First-principles data

r2SCAN gives Th(SO₄)(SeO₄) [#119] a bulk modulus B of 90 GPa.
HSE06 gives Ag2AuCl4 [Cmmm] a computed energy band gap of 0.54 eV.
r2SCAN+rVV10 gives vanthoffite (Na₆Mg(SO₄)₄) a bulk modulus B of 46 GPa.
r2SCAN gives CaBe₂As₂ [#164] a ρ of 3.92 g/cc and a cohesive energy of 3.84 eV atom⁻¹.